Computed values

Q: What does HSE06 hybrid DFT give for BAl4P4As (I-4, no. 82)?
A: The computed direct band gap is 2.499 eV and the directionally averaged hole effective mass (harmonic mean) is 0.320 mₑ.